Computed values

electron-impact cracking of Si(NH2)2 gas to Si(NH2)⁺ + NH2 + 2e⁻ was studied in r2SCAN-D4//ωB97X-D3(BJ) (remark: not checked against measurements), where its Eth (thermochemical, 0 K) equals 11.08 eV.

H atom elimination from FeH(CO)2 upon gas-phase electron capture to leave the Fe(CO)2⁻ anion was studied in B2GP-PLYP-D3(BJ)//ωB97X-D3(BJ) (remark: not checked against measurements; a ground state's spin is unsure; spin-contaminated), where its Eth (thermochemical, 0 K) equals 1.45 eV.